Task: estimate the r2SCAN+rVV10 result for Y2In3UTe6 (C2/m).
Answer: volume 34 Å³/atom

Q: What does r2SCAN give for Nb7B6C3 (Cmmm)?
A: The states at the Fermi level per eV per atom of its element (Nb 4d) is 0.32, the states at the Fermi level per eV per atom of its element (B 2p) is 0.040 and the states at the Fermi level per eV per atom of its element (C 2p) is 0.087.

Q: What does r2SCAN+rVV10 give for C16H12Cl2CoN8 (P-1)?
A: The formation energy is 0.0 eV/atom.

Task: estimate the r2SCAN result for Mg2FeB6 (Pbam).
Answer: nearest neighbours (B–B) 1.68 Å, nearest neighbours (Fe–B) 2.18 Å and nearest neighbours (Mg–B) 2.39 Å

Task: estimate the r2SCAN result for Ca2Co4Ge3P (P4mm).
Answer: field gradient Vzz (P) 5.08 ×10²¹ V/m² and field gradient's asymmetry (P) 0.00

Q: What does HSE06 give for Rb2PaBr4Cl2 (C2/m)?
A: The calculated least direct gap is 3.32 eV.

Task: estimate the r2SCAN result for ScTi5Ga6 (C2/m).
Answer: formation energy -0.5 eV/atom

Q: What does r2SCAN give for ordered Mg0.2Zn0.8Zr (P4/mmm)?
A: The field gradient Vzz (Mg) is 0.73 ×10²¹ V/m², the field gradient's asymmetry (Mg) is 0.00, the quadrupole coupling size (Mg) is 3.50 MHz and the highest NQR line (Mg) is 1.05 MHz.